DFT results

At the r²SCAN level, CdHgO2 (space group P63/mmc) (remark: doubtful) shows a mean electronic dielectric constant ε_∞ of 5.061 and an isotropically averaged refractive index n(λ → ∞) of 2.250.

According to HSE, Au2O2Sr (space group I41/amd) has a calculated band gap of 2.29 eV.

At the HSE level, AlNbO4 (space group I41md) shows a calculated smallest direct gap of 3.654 eV.

According to GGA-PBEsol, Y2HfZrN2O4 (space group C2) has a static dielectric constant of 39.8.

At the rev-vdW-DF2 level, SbScY (space group P4/nmm) shows an electronic density of states near the Fermi level (within about 0.4 eV) of 0.884 states/eV per atom.

At the MS-PBEl level, BaSn2 (space group Fd-3m) (remark: doubtful) shows an electronic density of states near the Fermi level (within about 0.2 eV) of 0.606 states/eV per atom.

At the DFT-LDA level, Mg2Ni3W (space group P4/mmm) shows an electronic density of states near the Fermi level (within about 0.2 eV) of 0.549 states/eV per atom, a Voigt–Reuss–Hill shear modulus of 74.80 GPa, a VRH Young's modulus of 192.1 GPa, an elastic tensor component C11 of 278.4 GPa, an elastic tensor component C12 of 70.15 GPa and an elastic tensor component C13 of 115.1 GPa.

At the HSE06+D3(BJ) level, Au2P2Se3O (space group Cm) shows a calculated band gap of 0.00 eV.

At the HSE level, HfS4Sn (space group I-4) shows a calculated band gap of 2.53 eV.

According to rVV10, Pb5S5SnTe (space group P3m1) (biaxially strained by -2% in the (11-20) plane) (remark: without LO-TO splitting) has a highest phonon wavenumber at q = 0 (without LO–TO splitting) of 233 1/cm.

According to GGA-PBEsol, B3 BeS (biaxially strained by -1.5% in the (111) plane) has a min. optical phonon freq. at Γ (imag. as negative) of 585.2 1/cm, an isotropic average of the lattice thermal conductivity tensor at room temperature of 208.6 W/(m K), a 300 K lattice thermal conductivity (LTC) transverse to the c axis of 210.5 W/(m K), a lattice contribution to the c-axis thermal conductivity at room temperature of 204.7 W/(m K) and an average κ_L at room temperature (isotopically pure) of 236.0 W/(m K).

According to HSE, Ba4O12PbZr3 (space group Im-3m) (+1.6% axial strain in the [111] direction) (remark: without LO-TO splitting) has a highest phonon wavenumber at q = 0 (without LO–TO splitting) of 762 1/cm.

At the HSE level, GaNSr (space group P4/nmm) shows a cell volume per atom of 18.7 A^3/atom.

According to DFT-LDA, Ba2RuSe6Sr (space group I4/m) (remark: doubtful: it includes the strain energy of another functional's geometry) has a ΔH_f of -1.21 eV atom⁻¹.

According to PET-OMAD-S (machine-learned potential), Mo7Ta2W3 (space group Immm) has a cell volume per atom of 15.7 A^3/atom.

At the MACE-MPA-0 (machine-learned potential) level, AlO2Rb (space group I-42d) shows an elastic tensor component C44 of 26.90 GPa, a Poisson's ratio (Voigt–Reuss–Hill average) of 0.311, a polycrystalline longitudinal sound velocity of 5.428 km s⁻¹, a shear sound speed (polycrystalline) of 2.844 km s⁻¹ and a θ_D^el of 374.9 K.